First-principles data

| Compound | Symmetry | System | Method | Remark | Donor ionization energy [eV] | min(ET − EV, EC − ET) for the deepest defect level [eV] |
|---|---|---|---|---|---|---|
| rock-salt ZnO | Fm3̄m, #225 | Siᵢ | a hydrogen-like model (on r²SCAN's band mass) | a hydrogen-like estimate | 0.01 | 0.08 |